Simulation summary

## Ni2 Pd1 [I4/mmm, no. 139]
r²SCAN results
V/N: 12 Å³ per atom

## Br6 Cs4 Pu1 [Cmce, no. 64]
r2SCAN+U results
V/N: 44 Å³ per atom